{"formula": "InSbTe3", "case": "Pb substituting for Sb in a sheet, 14.3% Pb-doped", "xc": "DFT (PBEsol)", "separation of the outermost nuclei along the surface normal [angstrom]": 7.181, "average distance from the dopant site to its 6 nearest neighbors [angstrom]": 3.169, "areal strain based on area per atom [%]": -0.552}
{"formula": "Mn2CdSi", "sg": "P4/mmm", "xc": "DFT (PBEsol)", "atomic volume [Å³/atom]": 13}
{"formula": "Fe (iron)", "sg": "Fm-3m", "case": "(1 1 0)-oriented surface, thickness t = 4.8 Å", "experiment": "Fe (phase not stated): mean surface energy 1.95 J/m² (solid-vapor surface)", "xc": "DFT (PBEsol)", "remark": "doubtful", "surface energy per unit area [J/m2]": 3.6}
{"formula": "C49 titanium disilicide (0 0 1)", "case": "thickness t = 7.1 Å", "xc": "DFT-LDA", "mean nearest-neighbour (NN) spacing [angstrom]": 2.433, "slab thickness between the outermost nuclei [angstrom]": 5.483, "shortest interatomic distance d_min [angstrom]": 2.347}
{"formula": "β-silicon nitride (0001)", "sg": "P6_3/m", "case": "thickness t = 4.4 Å", "experiment": "bulk Si3N4 (c (cubic), Fd-3m): band gap 4.8 eV", "xc": "PBE+D3(BJ)", "calculated lowest direct band-gap energy E_dir [eV]": 1.204}
{"formula": "Zr3InCN3", "sg": "P4/mmm", "xc": "DFT (PBEsol)", "remark": "doubtful", "DOS near EF (about ±0.4 eV) [states/eV per atom]": 0.218}
{"formula": "Nb2InC MAX phase", "sg": "P63/mmc", "case": "Cd substituting for In, 25% Cd", "xc": "r2SCAN meta-GGA", "lattice constant a [angstrom]": 3.178, "c [angstrom]": 14.47, "average distance from the dopant site to its 12 nearest neighbors [angstrom]": 3.123, "ΔV/V (per-atom volumes) [%]": -0.087}
{"formula": "ScInGa2O6", "sg": "Cm", "xc": "MACE-MPA-0 (machine-learned potential)", "bulk modulus [GPa]": 129}